Compound	Symmetry	System	Functional	Remark	Result
hydroxylated α-cristobalite SiO₂(101) (single silanols, 4.9 OH/nm²)	-	Hf atom (in C6H15HfO3; bonded to 3 O, and to 2 O of the surface) of the adsorbed product of the step O-Hf(OiPr)3* + H2O → O-Hf(OH)(OiPr)2* + iPrOH (earlier: Hf(OiPr)4 monomer binds at O-H and loses OiPr as iPrOH), surface coverage 0.61 nm⁻²	HSE06 ΔSCF on r²SCAN+rVV10 geometries	its lab check passed, but had no case like this; its calibration, in a metal, may not carry over; the product may have lower forms; less sure for a transition metal in a compound	Hf 4f7/2 binding energy (referenced to the vacuum level of the adsorbate-free surface, calibrated to one measured line) 22.26 eV
SiGe (F-43m) with Sn on 0.926% of the Si sites (2.2×10²⁰ cm⁻³)	-	ordered alloy, periodic array of neutral dopants, at the undoped r2SCAN lattice, site symmetry -43m	DFT (r2SCAN)	not checked against measurements	average bond length around Sn 2.573 angstrom; distance of Sn from the ideal lattice position 0.00 angstrom; average bond length of the replaced host atom before doping 2.402 angstrom
TaSi2	P6222	randomly placed Ta atoms on Si sites, 12.2 per 100 lattice sites, or 18% of the Si sites	DFT-PBEsol	-	theoretical density 10.7 g/cm^3; relative volume difference from the pristine crystal with the same number of sites (uncertain by 0.5 percentage points or more) 5.5 %
O vacancy occupied by a single H atom in amorphous In-Ga-Zn-O (In:Ga:Zn = 1:1:2)	-	Q = +1, H coordination: 1 × Zn at 1.67 Å, 2 × In at 2.04, 2.40 Å, H to nearest O: 2.69 Å	DFT (r2SCAN)	a learned potential made the glass; this method's wavenumbers just missed their lab check	ω_max of H (harmonic) 1439 cm^-1; net charge on H by Bader partitioning -0.47 e
Cl-terminated Si(001)-(2×1)	-	reaction SiH3(g) + Cl* → SiH3Cl(g) (abstraction by a radical) at a surface Si atom, surface supercell of 2.36 nm²	r²SCAN+rVV10	-	difference in zero-point energy between the transition state and the adsorbed state 0.01 eV; ZPE(TS) − ZPE(separated reactants) 0.03 eV; zero-point energy correction to the adsorption energy before reaction 0.02 eV; ZPE correction to the reaction energy, separated reactants → separated products 0.09 eV
cubic perovskite SrNbO₃	-	cell and coordinates from the r²SCAN meta-GGA	PBEsol + Boltzmann transport with a constant relaxation time	the same calculation in r2SCAN missed its lab check on Hall coefficients for a constant mean free path	low-field ordinary Hall constant at 295 K (positive if hole-like) -3.01 ×10⁻¹⁰ m³/C
gaseous SiHBr2⁺	-	singlet, cation of: dibromosilyl radical	ωB97X-D3(BJ)	-	harm. freq. (mode 1/6, ascending) 137 cm^-1; harm. freq. (mode 2/6, ascending) 448 cm^-1; harm. freq. (mode 3/6, ascending) 509 cm^-1; harm. freq. (mode 4/6, ascending) 617 cm^-1; harm. freq. (mode 5/6, ascending) 800 cm^-1; harm. freq. (mode 6/6, ascending) 2352 cm^-1
In(OH)₂ → In(OH) + OH (gas phase)	-	-	PBE0-D3(BJ)//ωB97X-D3(BJ)	not checked against measurements	bond dissociation energy at 0 K 1.72 eV
the gas-phase oxidative addition RuCl2(CO)2 + HCl → RuHCl3(CO)2	-	-	ωB97X-D3(BJ)	-	first reactant's Hirshfeld charge on ruthenium 0.47 e; Cl–H bond length (reacting bond, second reactant) 1.28 angstrom; Mayer bond index for the Cl-H bond that reacts in the second reactant 0.99; Cl Hirshfeld charge (reactant 2) -0.13 e
α-Al2O3	R-3c	F on O's site next to Mg on Al's site, in its lowest form at each charge	DFT (r2SCAN)	the pair may not be bound; not checked against measurements	relaxation volume in charge state -2 with the Fermi level at the valence band maximum 11.3 Å³; ΔV_rel (q = -2, EF = EC) -4.6 Å³; strain derivative of the defect formation energy, dE_f/dε, for biaxial tension in the (001) plane, q = -2, EF at the VBM -493 meV/%; strain derivative of the defect formation energy for uniaxial stress along [100] (tensile strain positive), charge state -2, EF at the VBM, minimum over defect orientations -193 meV/%; strain coefficient of the formation energy (tension positive) for uniaxial loading along [100] with free lateral relaxation, most positive over orientations, charge -2, Fermi level at EV -159 meV/%
amorphous In-Ga-Zn-O (In:Ga:Zn = 1:3:2)	-	O atom (bonded to 2 In and 1 Ga; 3.19 Å from the defect) at an O vacancy holding one H (charge -1; as H on metal; the missing O was bonded to 1 In, 1 Ga and 1 Zn; nearest metals Zn at 1.5 Å, Ga at 1.6 Å, In at 2.4 Å, Ga at 3.1 Å and Zn at 3.3 Å)	DFT (r2SCAN)	such values missed their lab check; a learned potential made the glass; the structure isn't a minimum in HSE06; metals trap two of the electrons, and in HSE06 such forms are almost never as stable as charge +1	¹⁷O NMR quadrupolar coupling parameter C_Q 5.02 MHz; electric field gradient asymmetry parameter 0.57
AlN	P63mc	ordered alloy with Ge on 1 of 8 Al sites, wurtzite structure, neutral Al7GeN8 cell of symmetry P3m1, in tension along [0001], other stresses relaxed	DFT-PBEsol	not checked against measurements; earlier instabilities weren't tested	ideal tensile strength (ITS, first local maximum in true stress) 30.7 GPa; engineering tensile strain at peak stress 14.6 %; ideal tensile strength change (σ_alloy − σ_host)/σ_host -25.2 %
Al₃Sc (scandium trialuminide)	Pm3̄m	free-standing 1.02 nm thick (100) film, 5 atomic layers, Al-terminated on both sides, ordered N adlayer of 6 atoms/nm² on the top surface, T = 300 K, transport along [010]	DFT (r2SCAN)	not checked against measurements	conductance per unit width in the ballistic limit (Fermi energy shifted by -0.2 eV) 7.93 G₀/nm; conductance per unit width in the ballistic limit (Fermi energy shifted by -0.1 eV) 7.09 G₀/nm; conductance per unit width in the ballistic limit (Fermi energy shifted by +0.1 eV) 5.38 G₀/nm; conductance per unit width in the ballistic limit (Fermi energy shifted by +0.2 eV) 5.05 G₀/nm
bare Cu(111) slab	-	tetrakis(dimethylamido)hafnium adsorbed on a full inhibitor layer of 1,3-dimethylimidazol-2-ylidene (bound by IMe → C5H7N2* + ½ H2; 3.4 per nm²), supercell area 1.48 nm², p_gas = 10 Pa	transition-state theory on rev-vdW-DF2//r²SCAN+rVV10	not checked against measurements; with estimated vibrations	log10 θeq of the intact molecule at 250 °C, neglecting reactions -10.2
amorphous In-Ga-Zn-O (In:Ga:Zn = 3:1:1)	-	In atom (bonded to 5 O; to 6 O without the defect; 2.33 Å from the defect) at an O vacancy (charge +2; the missing O was bonded to 2 In and 2 Zn; nearest metals In at 2.2 Å, In at 2.3 Å, Zn at 2.4 Å, Zn at 2.8 Å and Zn at 3.0 Å)	HSE06 on r²SCAN geometries	such values missed their lab check, which had only other elements; a learned potential made the glass	quadrupole coupling constant C_Q of ¹¹⁵In 234 MHz
zincblende SiGe	F4̄3m	Zn_{Si} defect, an ordered alloy, charge -2, atom: Ge with 1 Zn at 2.38 Å and 3 Si at 2.38 Å, 2.4 Å from the defect	HSE06 ΔSCF on r²SCAN geometries	such values missed their lab check; one k-point can split like atoms by about 0.3 eV	Ge 2p core-level shift relative to the perfect crystal -1.18 eV